Computed values

Calculations on SrCaIn2Al2Te8 (P422) with r2SCAN0 yield a computed band gap E_g of 2.20 eV.